Formula; Symmetry; System; Method; Remark; Result
CoCu5; P4/mmm; -; RPBE; -; "density of states within about 0.2 eV of the Fermi level 0.555 states/eV per atom; spin polarisation near the Fermi level -48.06 %; largest spin moment on one atom 1.738 μB"
NaSbF4; R-3m; -; RPBE; doubtful; hole mass (harmonic mean over directions) 2.829 m_e
HfTi2VO8; Pmmm; -1% uniaxial strain along [001]; PBE; doubtful: the average over energy may be far from the value at the Fermi level itself, and can even change the other way; density of states within about 0.4 eV of the Fermi level 0.241 states/eV per atom
MgSc2GeO6; P2_1/c; at 5 GPa; PBEsol; without LO-TO splitting; highest zone-center phonon 710 cm⁻¹
Ga2TeSe; P3m1; -; LDA; -; volume 26 Å³ per atom
TiNiGeSi; Pm; +1.6% biaxial strain in the (001) plane, other dimensions held; PBEsol; -; "mean distance to the nearest neighbour 2.436 Å; shortest distance from Ti to its first shell of neighbours 2.591 Å; longest distance from Ti to its first shell of neighbours 3.310 Å"
B2NP; P3m1; -; PET-OMat-S (machine-learned potential); without LO-TO splitting; highest zone-center phonon 1090 cm⁻¹
Ga4PN3; P-43m; -; PET-OMAD-S (machine-learned potential); -; bulk modulus 141 GPa